- CuHfSiAs (space group No. 129): r2SCAN calculated E_gap 0.00 eV
- β-gallium monoselenide: r2SCAN+D4 magnetic moment per atom 0.00 μB per atom
- WTaTe4 (space group No. 6), wavelength: 633, thickness: 10: r2SCAN C*_ab 3, total solar absorptance of a smooth, flat surface 62 %, visible light transmittance of a film 10 nm thick 35 %, spectral bandwidth of optical hyperbolicity 0.13 eV, variation of reflectance R with polarisation at 633 nm 8 points
- NH4B9N9(BF3)(B2F7) (space group P1): r2SCAN formation energy from the elements -1.86 eV per atom